| Compound | Space group | System | Functional | Remark | Result |
|---|---|---|---|---|---|
| GaN | P6_3mc | ordered Be-for-Ga substitution (1 per 8 Ga sites), wurtzite structure, neutral Ga7BeN8 cell of symmetry P3m1, in tension along [0001], other stresses relaxed | r2SCAN | on a coarse k-mesh that may miss the band edges | energy gap Eg at the strain where the r2SCAN stress is largest (top of the filled states to bottom of the empty states, vanishing if the solute adds free electrons or holes) 0.00 eV |
| a-SiO2 slab with 4.1 surface OH per nm² | - | reaction O-H* + InCp → O-In* + CpH (InCp = (cyclopentadienyl)indium), 1.45 nm² cell, gas at 10 Pa | transition-state theory on optB88-vdW//r2SCAN+rVV10 | r2SCAN+rVV10 missed its lab check on sticking probabilities; one patch of a glass that a learned potential made; the slab has a lower form | log10(k_rev/s⁻¹) at 250 °C 7.2; base-10 logarithm of the reactive sticking coefficient, 250 °C -1.0 |
| Pt2/Cu(111) | - | lowest form found, unreacted with the surface | PBEsol | the same calculation in r2SCAN+rVV10 missed its lab check | energy gain per atom on clustering of isolated adatoms (positive if clustering is favorable) 0.28 eV; energy required to detach a single atom from the cluster onto the bare surface as an isolated adatom 0.55 eV; formation energy per metal atom (reference: bulk metal) 1.22 eV |
| a-InGaZnO4 obtained at a quenching rate of 270 K ps⁻¹ | - | In atom (bonded to 5 O; 3.66 Å from the defect) at an O vacancy (charge 0; the missing O was bonded to 1 In and 2 Ga; nearest metals Ga at 1.4 Å, Ga at 1.5 Å, In at 2.3 Å, In at 3.3 Å and In at 3.7 Å) | LAK on r2SCAN geometries | such values missed their lab check, which had only other elements; a learned potential made the glass; includes a lasting rearrangement of the glass | ¹¹⁵In nuclear quadrupole coupling constant (C_Q) 225 MHz |
| In2O3 with an amorphous structure | - | O atom (bonded to 4 In; to 3 In without the defect; 3.27 Å from the defect) at interstitial H (charge -1; as a hydroxyl; nearest metals In at 2.4 Å, In at 2.5 Å, In at 2.6 Å, In at 2.8 Å and In at 3.1 Å) | HSE06 on r2SCAN geometries | such values missed their lab check; a learned potential made the glass; the structure isn't a minimum in HSE06; metals trap two of the electrons, and in HSE06 such forms are almost never as stable as charge +1; includes a lasting rearrangement of the glass | ¹⁷O quadrupole coupling C_Q (eQV_zz/h) 2.74 MHz |
| the gas-phase dissociation SiMe(NCO)⁺ → SiMe + NCO⁺ | - | - | ωB97M-V//ωB97X-D3(BJ) | not checked against measurements | fragmentation energy at 0 K 8.24 eV |
| adsorbate reaction SiCl* + H* ⟶ HCl* + Si* on the (0001) surface of cobalt | - | - | harmonic transition-state theory on RPBE//rev-vdW-DF2 | the path may rise further; only an estimate, as no saddle converged | 200 °C forward rate constant per site at unit coverages, log10(k/s⁻¹) -13.3; 300 °C forward rate constant per site at unit coverages, log10(k/s⁻¹) -8.4; 400 °C forward rate constant per site at unit coverages, log10(k/s⁻¹) -4.9; log10 of the reverse rate constant in s⁻¹ at 300 °C, per site at unit coverages 6.5 |
| Ga2O3 with an amorphous structure | - | Ga atom (neighbours O at 1.90, 1.94, 1.95, 1.97 and 1.98 Å; nearest metal Ga at 2.76 Å; 4.47 Å from the defect) at an O vacancy (charge +1; the missing O was bonded to 3 Ga; nearest metals Ga at 1.9 Å, Ga at 2.3 Å, Ga at 2.9 Å, Ga at 3.2 Å and Ga at 3.5 Å) | r2SCAN | not checked against measurements; a learned potential made the glass; this method's Ga and In couplings were 30 to 70% too small in two measured radicals; the isotropic part lacks core polarization; this form is never the stable one in HSE06 | isotropic average Tr(A)/3 of the ⁶⁹Ga hyperfine tensor 24.8 MHz; smallest-magnitude principal value of the ⁶⁹Ga hyperfine tensor 24.3 MHz; intermediate-magnitude principal component of the gallium-69 hyperfine interaction 24.6 MHz; largest-magnitude principal component of the gallium-69 hyperfine interaction 25.7 MHz |